{"compound": "orthorhombic Zn3Se2Te", "space_group": "C222", "system": "neutral H interstitial, 24-atom supercell, elemental reference states", "method": "AM05", "remark": "doubtful: it includes the strain energy of another functional's geometry", "E_f [eV]": 1.95}